Simulation summary

| Crystal | Space group | System | observed | Theory | Calculated bandgap [eV] |
|---|---|---|---|---|---|
| Ba2AlNbO6 | Fm-3m | at 3 GPa | - | r2SCAN | 3.51 |
| rhombohedral CHf$_5$ | R$\bar{3}$m | - | - | HISS | 0.00 |
| monoclinic trihafnium tetranitride | C2/m | - | Hf3N4 (cubic Th3P4 type, I-43d): band gap 1.8 eV (nearly direct; spectroscopy combined with theory, soft X-ray spectroscopy) | vdW-DF-cx | 1.02 |
| tetragonal Ba$_4$Se$_3$Te | I4/mmm | - | - | PBE0 | 3.31 |
| cubic AuSbSn | F$\bar{4}$3m | - | - | HISS+SOC | 0.00 |
| monoclinic GeS$_8$Sn$_3$ | C2 | - | - | HSE06 | 3.14 |
| orthorhombic gallium sesquisulfide | Imm2 | -0.5% biaxial strain in the (001) plane | unstrained Ga2S3 (α, monoclinic, Cc): optical gap 3.44 eV | B1WC | 2.54 |
| monoclinic HgNa$_2$S$_3$SiTe | Cm | - | - | HSE06 | 1.69 |